| compound | symmetry | system | functional | remark | isotropic part of the nitrogen-14 hyperfine tensor [MHz] | b(¹⁴N) in A∥ = a + 2b [MHz] | ¹⁴N quadrupole coupling constant e²qQ/h [MHz] | atomic spin population (Voronoi partitioning) [electrons] |
|---|---|---|---|---|---|---|---|---|
| β-silicon nitride | P63/m | C_Si–O_i center, charge -1, spin 1/2, about C1 symmetry, nucleus: N with 2 Si at 1.71 Å, with the most spin | DD-PBE0 on HSE06 geometries | this charge is never the stable one | 24.7 | 37.3 | 5.39 | 0.788 |